Calculated properties

Within RPBE, Nb_6 cluster adsorbed on Ta(110) (no chemical reaction with the support) (remark: the same calculation in r2SCAN+rVV10 missed its lab check) is found to have an energy of the non-flat (heaped or upright) geometry referenced to the flat-lying geometry of 0.56 eV. Within PBEsol, monolayer MoSe2 with an adsorbed Ag_6 cluster (no chemical reaction with the support) (remark: the same calculation in r2SCAN+rVV10 missed its lab check; the flat form isn't level) is found to have an energy of the non-flat (heaped or upright) geometry referenced to the flat-lying geometry of -0.29 eV. a 5-atom W cluster on bare RuAl(110) (unreacted with the surface) was studied in r2SCAN+rVV10 (remark: this method missed its lab check; the slab's magnetism may be an artefact), where its energy of the non-flat (heaped or upright) geometry referenced to the flat-lying geometry equals -0.32 eV. Within RPBE, Nb4 cluster adsorbed on the bare WC(0001) surface with W termination (no chemical reaction with the support) (remark: the same calculation in r2SCAN+rVV10 missed its lab check) is found to have an energy of the non-flat (heaped or upright) geometry referenced to the flat-lying geometry of 0.60 eV. the clean TiC(100) surface with an adsorbed Pt_6 cluster (no chemical reaction with the support) was studied in RPBE (remark: the same calculation in r2SCAN+rVV10 missed its lab check; a larger cell may hold a lower, longer shape), where its energy of the non-flat (heaped or upright) geometry referenced to the flat-lying geometry equals -0.50 eV. Zn_2 on ML 1T-PtSe2 (no chemical reaction with the support) was studied in r2SCAN+rVV10 (remark: this method missed its lab check), where its energy of the non-flat (heaped or upright) geometry referenced to the flat-lying geometry equals 0.32 eV. Within HSE06+D3(BJ)//r2SCAN+rVV10, a 6-atom Re cluster on bare rutile TiO2(110) (unreacted with the surface) (remark: the same calculation in r2SCAN+rVV10 missed its lab check; the program warned about an electronic state; depends on the slab's thickness) is found to have an energy of the non-flat (heaped or upright) geometry referenced to the flat-lying geometry of -1.81 eV. Within PBEsol, a 4-atom Ru cluster on hydroxylated monoclinic HfO2(-111), with 2.3 terminal OH and 2.3 bridging OH per nm² (unreacted with the surface) (remark: the same calculation in r2SCAN+rVV10 missed its lab check; rests on an intact structure that is metastable against reacting with the surface) is found to have an energy of the non-flat (heaped or upright) geometry referenced to the flat-lying geometry of 0.45 eV. Within r2SCAN+rVV10, a 2-atom antimony cluster on oxygen-covered Ru(0001) (1/4 monolayer, hcp hollows, 2×2) (no chemical reaction with the support) (remark: this method missed its lab check; rests on an intact structure that is metastable against reacting with the surface; the slab's magnetism may be an artefact) is found to have an energy of the non-flat (heaped or upright) geometry referenced to the flat-lying geometry of 3.01 eV. Within r2SCAN+rVV10, a cluster of 4 cobalt atoms on the (101) face of α-cristobalite SiO2 bearing 4.9 NH2 groups per square nanometer (no chemical reaction with the support) (remark: this method missed its lab check; may include a change of the surface itself; rests on an intact structure that is metastable against reacting with the surface; the surface is metastable, as it has a lower form; the flat form isn't level) is found to have an energy of the non-flat (heaped or upright) geometry referenced to the flat-lying geometry of -0.52 eV. Within PBEsol, a 6-atom Au cluster on TiN(111), with a full layer of F in the places of the next N (unreacted with the surface) (remark: the same calculation in r2SCAN+rVV10 missed its lab check; a larger cell may hold a lower, longer shape; an idealized termination) is found to have an energy of the non-flat (heaped or upright) geometry referenced to the flat-lying geometry of 0.00 eV. the clean MgO(100) surface with an adsorbed Mn_4 cluster (no chemical reaction with the support) was studied in r2SCAN+rVV10 (remark: this method missed its lab check), where its energy of the non-flat (heaped or upright) geometry referenced to the flat-lying geometry equals -0.03 eV. Within r2SCAN+rVV10, the clean NiAl(110) surface with an adsorbed Mn_3 cluster (no chemical reaction with the support) (remark: this method missed its lab check) is found to have an energy of the non-flat (heaped or upright) geometry referenced to the flat-lying geometry of 1.28 eV. a 2-atom Ag cluster on β-Si3N4(10-10) with 4.5 NH2 and 4.5 NH per nm² (no chemical reaction with the support) was studied in rev-vdW-DF2 (remark: the same calculation in r2SCAN+rVV10 missed its lab check; may include a change of the surface itself), where its energy of the non-flat (heaped or upright) geometry referenced to the flat-lying geometry equals 0.37 eV. Within RPBE, a 3-atom Bi cluster on Mo(110), with half a layer of O in threefold hollows (2×1) (unreacted with the surface) (remark: the same calculation in r2SCAN+rVV10 missed its lab check) is found to have an energy of the non-flat (heaped or upright) geometry referenced to the flat-lying geometry of 1.29 eV.